formula	symmetry	system	experiment	functional	remark	result
CrAuGeTe₅	Pm, No. 6	-	-	r2SCAN+rVV10	-	magnetic moment 0.00 μB per atom
RuSiO₆	Cm, No. 8	-	-	r2SCAN+rVV10	-	density ρ 3.59 g/cm³; ΔE vs. competing phases 68 meV/atom; E_coh per atom 5.14 eV per atom
U₂BaO₆	P4/mmm, No. 123	-	-	r2SCAN+U	-	shear modulus of elasticity 55 GPa; E-modulus 147 GPa
NbAsO₃	Immm, No. 71	-	-	r2SCAN+rVV10	-	density ρ 6.11 g/cm³; ΔE vs. competing phases 196 meV/atom; E_coh per atom 5.75 eV per atom; electronic density of states at the Fermi level N(E_F) 0.05 per eV per atom
InAu₂LaO₄	Cmcm, No. 63	-	-	r2SCAN meta-GGA	-	density ρ 8.80 g/cm³; ΔE vs. competing phases 126 meV/atom; E_coh per atom 4.78 eV per atom
Co₂Fe₈Ba₃K₂As₁₀	C2/m, No. 12	-	-	r2SCAN meta-GGA	-	magnetic moment 0.00 μB per atom
InFe₃O₆	P3̄m1, No. 164	-	-	r2SCAN+rVV10	-	maximum magnetic moment on an individual atom 3.92 μB; magnetization 0.00 T; magnetic energy difference ΔE = E_other − E_FM (lowest-energy other order) -305 meV per magnetic atom
WTaNaN₄	P1̄, No. 2	-	-	r2SCAN+rVV10	-	density ρ 8.00 g/cm³; ΔE vs. competing phases 44 meV/atom; E_coh per atom 6.14 eV per atom
Ti₃SiO₆	P2₁/m, No. 11	-	-	r2SCAN+U	-	calculated band-gap energy 1.13 eV
SnFe₂CdAg₄O₈	C2/m, No. 12	-	-	HSE06 hybrid DFT	-	density ρ 6.84 g/cm³; ΔE vs. competing phases 33 meV/atom
AlMn₂NbC₂	P6₃/mmc, No. 194	double counting: fixed, bands: pbesol, kelvin: 600	-	PBEsol+DMFT at 600 K with a fixed double counting	-	relative DMFT spectral weight of the magnetic ions at the poorer gap edge (taken as 0 for no gap or a gap set by a wide band) 0.00 %
NbKSe₂	R3m, No. 160	(011̄2) surface	-	r2SCAN+rVV10	perhaps lowered by a distortion	surface energy per unit area 0.53 J/m²
Mo12Mn12C5	F-43m	-	-	r2SCAN meta-GGA	-	shear modulus of elasticity 113 GPa; E-modulus 279 GPa
CuNa₂SiO₄	P4₂/m, No. 84	-	-	r2SCAN+U	-	incompressibility 96 GPa
CoKO₂	P4/nmm, No. 129	-	-	HSE06 hybrid DFT	-	enthalpy of formation -1.45 eV per atom
Fe2TiO4	C2/m	-	Fe2TiO4 (spinel, Fd-3m): saturation moment per atom = 0.0514 μB	r2SCAN+U	-	magnetic moment 1.14 μB per atom